Calculated properties

crystal & symmetry & system & theory & volume [Å³/atom] \\
\hline
Mo2AuC & R-3m & - & HSE06 & 13.8 \\
Li5PS & P4/mmm & - & r²SCAN & 14.1 \\
RhTa2Zr2 & I4/mmm, No. 139 & - & PBEsol & 18.2 \\
AlIn2BAs4 & Amm2, No. 38 & - & PBEsol & 22.7 \\
Sn2PtCdO6 & Cmmm, No. 65 & at 1.5 GPa & PBEsol & 12.5 \\
BiNb2Li3O9 & P-3m1, No. 164 & - & vdW-DF3-opt1 & 12.8 \\
In2NP & R3m, No. 160 & - & LDA & 19.7 \\
ZrHfS3Te & Cm, No. 8 & -0.75% biaxial strain in the (100) plane & rVV10 & 25.3 \\
ZnHgCd2S4 & Pmm2, No. 25 & - & HSE06 & 24.1 \\
InZnCoZr & F-43m, No. 216 & - & optB88-vdW & 16.4 \\
Al2NiCo & P4/mmm, No. 123 & - & SevenNet-0 (machine-learned potential) & 11.8 \\
AgAu3 & Cmmm, No. 65 & - & MACE-MPA-0 (machine-learned potential) & 18.0 \\